* stannite Ag2CdGeSe4 (space group I-42m), Cd on Ge's site: r²SCAN+rVV10 with HSE06 band edges (0/-) acceptor level above the valence band 0.41 eV, (0/-) acceptor level below the conduction band 0.47 eV, (-/2-) double acceptor level above the valence band 0.82 eV, (-/2-) double acceptor level below the conduction band 0.06 eV
* Ca₂YSbO₆(011̄2) (space group R3̄), CaO termination above CaO, from the bulk band edges: HSE06 electron affinity 0.03 eV
* CeCd(211) (space group P4/mmm), CeCd termination above CeCd: r2SCAN magnetization integrated within the sphere around each topmost Ce atom 1.28 μ_B
* selenium monosulfide(001) (space group P1), a half layer of Se termination above S, S, Se and S, from the bulk band edges: HSE06 ionisation energy 5.60 eV
* MgZrN2 (space group I41/amd), interstitial Zr: HSE06 (remark: further charges may be stable) (+/0) donor level above the valence band 1.60 eV, (+/0) donor level below the conduction band 0.00 eV
* columbite-type NiV2O6 (space group Pbcn), (100) surface, ending in O over V, from the bulk band edges: r²SCAN+U ionisation energy 7.79 eV
* Er(SeO3)Cl (space group Pnma), (010) surface, ending in O over ErSeOCl, from the bulk band edges: r2SCAN (remark: 4f levels left out) ionisation energy 7.82 eV
* AgHg2InS4 (space group I-42m), (001) surface, ending in half a plane of Hg over 2 S: r²SCAN+rVV10 directionally averaged tensile surface stress 0.2 N/m
* BaCu2GeSe4 (space group P3121), Mg on Cu's site, in the growth that favours it most: r²SCAN+rVV10 with HSE06 band edges (remark: further charges may be stable) formation energy in the +1 charge state with the Fermi level at the valence band maximum 0.01 eV
* SrGa₂Si₂O₈ feldspar, gallium-on-silicon antisite, Wyckoff position 8f (0.14, 0.42, 0.9): r²SCAN with HSE06 band edges (remark: From another starting structure this defect rearranged the whole cell, so a lower form exists, its energies are upper limits, and its levels may be wrong) zero-phonon line for electron capture in charge state 0 3.89 eV, lattice reorganization energy λ (e⁻ capture, initial q = 0) 1.41 eV, average phonon energy ⟨ħω⟩ for electron trapping at a defect of charge 0 53 meV, Huang–Rhys factor (lower bound) for electron capture in the 0 charge state 26.4, classical NMP barrier (e⁻ capture, initial charge state 0) 1.09 eV, PL peak position for radiative electron capture by the 0 charge state 2.48 eV
* wurtzite GaN (space group P63mc), interstitial F next to interstitial H: HSE06 (remark: F_i–H_i(+2) can rearrange into a lower defect; F_i–H_i can rearrange into a lower defect; shallow levels aren't counted) highest thermodynamically stable charge state 2 e
* Sb₄Te₃(0001) (space group R3̄m), Te termination above Sb, Te, Sb, Te and Sb: r²SCAN+rVV10 surface relaxation Δz of the outer Te atoms (relative to the slab center, outward positive) 0.00 angstrom